First-principles data

Calculations on the H-transfer step from adsorbed SiHF3 to the Mo(321) surface, SiHF3* → SiF3* + H* with harmonic transition-state theory on RPBE//rev-vdW-DF2 (remark: the path may rise further; it probably has a faster way to split; only an estimate, as no saddle converged; the reactant is unbound in this method, so this means little) yield a log10 of the forward rate constant in s⁻¹ at 200 °C of 8.5, a log10 of the forward rate constant in s⁻¹ at 300 °C of 9.1 and a log10 of the forward rate constant in s⁻¹ at 400 °C of 9.6.
With harmonic transition-state theory on rev-vdW-DF2, we obtain for the adsorbed-state conversion of Ti(NH3)Br3 into Ti(HBr)(NH2)Br2 on (100)-oriented TiN with nitrogen/titanium surface termination (remark: this method missed its lab check on barriers; further bonds break past the saddle) a log10 of the forward rate constant in s⁻¹ at 200 °C of -4.8, a log10 of the forward rate constant in s⁻¹ at 300 °C of -1.7, a log10 of the forward rate constant in s⁻¹ at 400 °C of 0.5 and a log10 kr (s⁻¹) for the reverse reaction at 300 °C of 8.0.
With harmonic transition-state theory on RPBE//rev-vdW-DF2, we obtain for the reaction Ni(Me-amd)* + H* → Ni* + HMe-amd* on Ni-terminated δ-Ni2Si(100) (axes b < a < c) (HMe-amd: N,N'-dimethylacetamidine, Me-amd: N,N'-dimethylacetamidinate) (remark: the saddle is only one stage's, and another may be higher; DFT didn't follow the whole path) a log₁₀(k1/s⁻¹), forward step, per site with θ = 1 for each adsorbed reactant, T = 200 °C of 5.6, a log₁₀(k1/s⁻¹), forward step, per site with θ = 1 for each adsorbed reactant, T = 300 °C of 6.9, a log₁₀(k1/s⁻¹), forward step, per site with θ = 1 for each adsorbed reactant, T = 400 °C of 7.8 and a log10 of the site-normalized backward rate constant in s⁻¹ at unit coverages, 300 °C of 7.6.
With harmonic transition-state theory on rev-vdW-DF2, we obtain for the CF3C(O)CC(CF3)O* fragmentation step giving CC(CF3)O* + CF3CO* on an Rh(111) slab (remark: this method missed its lab check on barriers) a log10 of the forward rate constant in s⁻¹ at 200 °C of 6.4, a log10 of the forward rate constant in s⁻¹ at 300 °C of 7.5, a log10 of the forward rate constant in s⁻¹ at 400 °C of 8.3 and a log10 of the site-normalized backward rate constant in s⁻¹ at unit coverages, 300 °C of 4.4.
With harmonic transition-state theory on r2SCAN+rVV10//rev-vdW-DF2, we obtain for the surface reaction HCN* → CH* + N* on the Si-terminated MnP-type RhSi(011) surface (axes b < a < c) (remark: the same calculation in rev-vdW-DF2 missed its lab check on barriers) a log10 of the forward rate constant in s⁻¹ at 200 °C of -12.8, a log10 of the forward rate constant in s⁻¹ at 300 °C of -8.3, a log10 of the forward rate constant in s⁻¹ at 400 °C of -5.2, a log10 of the site-normalized backward rate constant in s⁻¹ at unit coverages, 300 °C of 3.3 and a log10 of the reactive sticking probability at 300 °C of -15.2.
Calculations on the reaction Ti(CH3CH(CH2)CH3)(N(CH3)2)2Cl* → Ti(N(CH3)2)2Cl* + CH3CH(CH2)CH3* on Al-terminated Al3Ti(110) with harmonic transition-state theory on rev-vdW-DF2 (remark: this method missed its lab check on barriers) yield a log10 of the forward rate constant in s⁻¹ at 200 °C of 7.9, a log10 of the forward rate constant in s⁻¹ at 300 °C of 8.9, a log10 of the forward rate constant in s⁻¹ at 400 °C of 9.5 and a log10 of the site-normalized backward rate constant in s⁻¹ at unit coverages, 300 °C of 2.6.
Calculations on the reaction CH3C(CH2)CH2* → tmm* + H* on Si-terminated tetragonal MoSi2(112) (tmm: trimethylenemethane) with harmonic transition-state theory on RPBE//rev-vdW-DF2 yield a log10 of the forward rate constant in s⁻¹ at 200 °C of 5.1, a log10 of the forward rate constant in s⁻¹ at 300 °C of 6.4, a log10 of the forward rate constant in s⁻¹ at 400 °C of 7.4 and a log10 of the site-normalized backward rate constant in s⁻¹ at unit coverages, 300 °C of 3.0.
With harmonic transition-state theory on rev-vdW-DF2, we obtain for Cl transfer from Al(Me-amd)Cl* to the Al/Ni-terminated NiAl(110) surface to give Al(Me-amd)* and Cl* (Me-amd: N,N'-dimethylacetamidinate) (remark: this method missed its lab check on barriers) a log10 of the forward rate constant in s⁻¹ at 200 °C of 8.3, a log10 of the forward rate constant in s⁻¹ at 300 °C of 9.4, a log10 of the forward rate constant in s⁻¹ at 400 °C of 10.3 and a log10 of the site-normalized backward rate constant in s⁻¹ at unit coverages, 300 °C of 13.1.
With harmonic transition-state theory on optB88-vdW//rev-vdW-DF2, we obtain for the reaction Al(C2H5)3* → Al(C2H5)2* + C2H5* on Al/Ir-terminated IrAl(110) (remark: the same calculation in rev-vdW-DF2 missed its lab check on barriers; a bond is so stretched that an adsorbate may be little more than its pieces; it probably has a faster way to split; no saddle, as the path falls straight to the products) a log10 of the forward rate constant in s⁻¹ at 200 °C of 12.8, a log10 of the forward rate constant in s⁻¹ at 300 °C of 12.7 and a log10 of the forward rate constant in s⁻¹ at 400 °C of 12.6.
With harmonic transition-state theory on r2SCAN+rVV10//rev-vdW-DF2, we obtain for the formation of CH4* and Al* from Al(CH3)* and H* on Ru(0001) (remark: the same calculation in rev-vdW-DF2 missed its lab check on barriers) a log₁₀(k1/s⁻¹), forward step, per site with θ = 1 for each adsorbed reactant, T = 200 °C of -6.8, a log₁₀(k1/s⁻¹), forward step, per site with θ = 1 for each adsorbed reactant, T = 300 °C of -3.4, a log₁₀(k1/s⁻¹), forward step, per site with θ = 1 for each adsorbed reactant, T = 400 °C of -1.0 and a log10 of the site-normalized backward rate constant in s⁻¹ at unit coverages, 300 °C of 3.0.
With harmonic transition-state theory on rev-vdW-DF2, we obtain for the elementary step *CH3CHCHC → *CH3CCHC + *H on the Ni/Si-terminated (010) facet of NiSi in the cell setting with b < a < c (remark: this method missed its lab check on barriers) a log10 of the forward rate constant in s⁻¹ at 200 °C of 0.9, a log10 of the forward rate constant in s⁻¹ at 300 °C of 3.0, a log10 of the forward rate constant in s⁻¹ at 400 °C of 4.5 and a log10 of the site-normalized backward rate constant in s⁻¹ at unit coverages, 300 °C of 2.9.
Calculations on N2H4* + F* → NH2NH* + HF* on W(110) with harmonic transition-state theory on optB88-vdW//rev-vdW-DF2 (remark: the same calculation in rev-vdW-DF2 missed its lab check on barriers; a lower minimum lies just before the saddle) yield a log₁₀(k1/s⁻¹), forward step, per site with θ = 1 for each adsorbed reactant, T = 200 °C of 5.6, a log₁₀(k1/s⁻¹), forward step, per site with θ = 1 for each adsorbed reactant, T = 300 °C of 7.1 and a log₁₀(k1/s⁻¹), forward step, per site with θ = 1 for each adsorbed reactant, T = 400 °C of 8.1.